Task: estimate the LAK on r²SCAN geometries result for an O atom (bonded to 2 In, 1 Ga and 1 Zn at 2.03 to 2.17 Å) in InGaZnO₄ (amorphous, quench rate = 270 K/ps) (defect-free, quenched sample 1) (remark: such values missed their lab check; a learned potential made the glass).
Answer: NQCC C_Q for ¹⁷O -0.80 MHz